Calculated properties

Calculations on rhombohedral K2 O12 Th1 W3 in R-3m, rhombohedral with hybrid DFT (HSE06) yield a calculated least direct gap of 3.72 eV, a calculated band gap with spin-orbit coupling of 3.34 eV and a calculated least direct gap with spin-orbit coupling of 3.34 eV.